formula, symmetry, system, functional, remark, result
InTe-II, -, "Ta on the In site, 1 out of 16", MS1, -, density of states N(E) averaged over approximately EF ± 0.4 eV 0.428 states/eV per atom
In₅CoSc, P4/mmm, "neutral vacant In site (11-fold site), 28-atom cell, μi = μi(pure element)", GGA-PBEsol, -, formation energy E_f 1.01 eV
Ga2AsSb, Cm, "Zn substituting for Ga (site 4 of 8), 1 in 24", HSE, -, substitution energy 0.59 eV
InCu₂ScO₄, C2/m, "Cd on the Sc site, 1 out of 4", r²SCAN, -, total spin magnetic moment of the cell 1 μB; maximum spin magnetic moment on a single atom 0.163 μB
BiTa₃K₃CsO₁₂, R3̄m, -, MACE-MPA-0 (machine-learned potential), -, Debye temperature ΘD from the average sound velocity 502.8 K
Cs₅H₄Br, C2/m, -, PET-OMat-S (machine-learned potential), -, Voigt–Reuss–Hill shear modulus 6.26 GPa; polycrystalline Young's modulus (Hill) 15.25 GPa; Poisson's ratio (Voigt–Reuss–Hill average) 0.218; longitudinal acoustic velocity (polycrystalline average) 2.285 km/s; polycrystalline transverse sound velocity 1.372 km/s; Debye temperature ΘD from the average sound velocity 135.1 K
orthorhombic perovskite AlScO₃, -, "Ge on the Al site, doped with 12.5% germanium", GGA-PBEsol, -, total spin magnetic moment of the cell 1 μB; maximum spin magnetic moment on a single atom 0.255 μB
ordered Rb₀.₈K₀.₂H, R3̄m, "(112̄0) slab, t_film = 6.2 Å", HISS, doubtful: it includes the strain energy of another functional's geometry, γ_surf 0.29 J/m^2